r2SCAN+rVV10 run on hydroxylated α-cristobalite SiO2(101) (4.9 OH/nm², single silanols), etch step (*CH2)SiF3 + HCl(g) → *CH3 + SiClF3(g) (HCl breaking the last Si-C back bond), A_cell = 1.63 nm² finished: position of the slab's highest occupied electronic level after the step and loss of any gaseous product (vacuum level set to zero) = -7.99 eV, vacuum-aligned lowest unoccupied level of the product slab, free of gaseous products = -1.37 eV, dipole moment change Δμ_z per cell (z pointing out of the surface, after minus before the step, any volatile product removed) = 0.23 e Å
r2SCAN+rVV10 run on β-Si3N4(0001) (OH: 6.0 nm⁻², NH: 6.0 nm⁻²), etch step (*N)Si(OH)3 + H2O(g) → *NH + Si(OH)4(g) (H2O breaking the last Si-N back bond, with a neighbouring group of the surface as the proton's relay; once the site has reacted with 2 H2O), A_cell = 1.50 nm² (remark: one edge is a state of the slab's back; the reference surface relaxed to a lower form; the surface is metastable, as it has a lower form) finished: slab HOMO energy vs. vacuum before the reaction step = -6.48 eV, lowest unoccupied level of the slab relative to the vacuum level before reaction = -1.83 eV, position of the slab's highest occupied electronic level after the step and loss of any gaseous product (vacuum level set to zero) = -5.90 eV, vacuum-aligned lowest unoccupied level of the product slab, free of gaseous products = -1.26 eV
r2SCAN+rVV10 run on fluorine-passivated Ge(100)-2×1 surface with one fluorine atom on each dimer atom, etch step (*Ge)2(*GeF)GeF + HCl(g) → (*Ge)2GeClF + *GeHF (HCl breaking the Ge-Ge dimer bond), A_cell = 1.28 nm² (remark: its k-points omit Γ, so the gap may be too wide) finished: slab HOMO energy vs. vacuum before the reaction step = -7.30 eV, lowest unoccupied level of the slab relative to the vacuum level before reaction = -5.94 eV
r2SCAN+rVV10 run on H/Si0.5Ge0.5(100)-(2×1) at a coverage of one H on each dimer atom, etch step (*Ge)(*Si)(*SiH)GeF + HF(g) → (*Ge)(*Si)GeF2 + *SiH2 (HF breaking the Ge-Si dimer bond), reactive Ge (initial bond lengths to F, Si, Si, Ge of 1.77, 2.40, 2.46, 2.44 Å), scission of the 2.46 Å bond, 1.22 nm² supercell (remark: its k-points omit Γ, so the gap may be too wide; one random arrangement of the alloy) finished: slab HOMO energy vs. vacuum before the reaction step = -5.38 eV, lowest unoccupied level of the slab relative to the vacuum level before reaction = -3.73 eV